First-principles data

r2SCAN run on KNaBa2Br6 in R3, +1.5% biaxial strain in the (0001) plane, other dimensions held finished: mean distance to the nearest neighbour = 3.121 Å, shortest distance from Ba to its first shell of neighbours = 3.215 Å, longest distance from Ba to its first shell of neighbours = 3.280 Å
r2SCAN run on Ga2PSb in Cm, on the lattice of Ga2AsSb finished: mean distance to the nearest neighbour = 2.482 Å, mean distance from the P site to its 4 nearest neighbours = 2.453 Å